Calculated properties

Ir5Ni5La2 [Pmmm, orthorhombic]; DFT-r2SCAN; spectral width of the indefinite-permittivity range 0.00 eV; absorptive part ε_2 of the interband dielectric function averaged from 800 to 2500 nm 59
Ca2Cu [C2/m]; DFT-r2SCAN; spectral width of the indefinite-permittivity range 0.00 eV; absorptive part ε_2 of the interband dielectric function averaged from 800 to 2500 nm 33
Pt4Mg5Ge [P4/mmm, tetragonal]; DFT-r2SCAN; spectral width of the indefinite-permittivity range 0.00 eV; absorptive part ε_2 of the interband dielectric function averaged from 800 to 2500 nm 36
Al3CuMg [Pnma, orthorhombic]; DFT-r2SCAN; spectral width of the indefinite-permittivity range 0.00 eV; absorptive part ε_2 of the interband dielectric function averaged from 800 to 2500 nm 62
Zn4Ag3Sc [P4/mmm, tetragonal]; DFT-r2SCAN; spectral width of the indefinite-permittivity range 0.00 eV; absorptive part ε_2 of the interband dielectric function averaged from 800 to 2500 nm 40
CuLaGe2 [Cmcm, orthorhombic]; DFT-r2SCAN; spectral width of the indefinite-permittivity range 0.00 eV; absorptive part ε_2 of the interband dielectric function averaged from 800 to 2500 nm 35
ordered Sr0.5Ca0.5Ni2Sn [P-6m2, hexagonal]; DFT-r2SCAN; spectral width of the indefinite-permittivity range 0.51 eV; absorptive part ε_2 of the interband dielectric function averaged from 800 to 2500 nm 8.6
PtNb4Ta4 [I4/mmm, tetragonal]; DFT-r2SCAN; spectral width of the indefinite-permittivity range 0.00 eV; absorptive part ε_2 of the interband dielectric function averaged from 800 to 2500 nm 56
CuCa2Sb2 [Cmc2_1, orthorhombic]; r2SCAN+rVV10; spectral width of the indefinite-permittivity range 0.00 eV; absorptive part ε_2 of the interband dielectric function averaged from 800 to 2500 nm 11
Sn4Mg3Ca2 [Cmce, orthorhombic]; DFT-r2SCAN; spectral width of the indefinite-permittivity range 0.00 eV; absorptive part ε_2 of the interband dielectric function averaged from 800 to 2500 nm 45
CuRh5Y2B2 [P4/mbm, tetragonal]; DFT-r2SCAN; spectral width of the indefinite-permittivity range 0.00 eV; absorptive part ε_2 of the interband dielectric function averaged from 800 to 2500 nm 28
Bi4PtIr [P2/m, monoclinic]; r2SCAN+rVV10; spectral width of the indefinite-permittivity range 0.00 eV; absorptive part ε_2 of the interband dielectric function averaged from 800 to 2500 nm 29
ordered In0.2Ga0.4Al0.4 [C2/m, monoclinic]; DFT-r2SCAN; spectral width of the indefinite-permittivity range 0.00 eV; absorptive part ε_2 of the interband dielectric function averaged from 800 to 2500 nm 64
PdIrLa4 [P2_1/m, monoclinic]; DFT-r2SCAN; spectral width of the indefinite-permittivity range 0.00 eV; absorptive part ε_2 of the interband dielectric function averaged from 800 to 2500 nm 44
BiNiBaAs [P4/nmm, tetragonal]; r2SCAN+rVV10; spectral width of the indefinite-permittivity range 1.52 eV; absorptive part ε_2 of the interband dielectric function averaged from 800 to 2500 nm 12
Ni4Zn8In [I4/mmm]; DFT-r2SCAN; spectral width of the indefinite-permittivity range 0.00 eV; absorptive part ε_2 of the interband dielectric function averaged from 800 to 2500 nm 22